formula & space group & theory & remark & effective mass of electrons [m_e] \\
\hline
Zn$_5$MgS$_2$Se$_3$Te & Pm, No. 6 & DFT-PBEsol & - & 0.12 \\
PdSeO3 & P21/m & optB88-vdW & doubtful & 2.21 \\
GeCSi$_{10}$ & Cm, No. 8 & DFT-PBE & - & 0.31 \\
Zr2SnPtS8 & C2/m & PBE+D3(BJ) & doubtful & 0.55 \\
Ti$_2$ZrGeO$_8$ & Pm, No. 6 & DFT-PBEsol & - & 1.65 \\
Sn$_3$SiS$_8$ & C2, No. 5 & revPBE & - & 0.62 \\
Sn$_5$S$_7$Se$_3$ & Cm, No. 8 & PBE+D3(BJ) & doubtful & 0.45 \\
GaInCu$_2$O$_4$ & P$\bar{3}$m1, No. 164 & DFT-PBEsol & - & 0.47 \\